Calculated properties

GGA-PBEsol run on interstitial O at the asymmetric 35.4° grain boundary (1 -4 1)/(-11 -4 5) (Σ27) in bcc Mo, site ranked 8 of 87 from the most stable by a learned potential, 0.79 solute atoms per nm² (remark: not checked against measurements) finished: segregation energy from its most stable site in bulk Mo (negative if bound) = -2.46 eV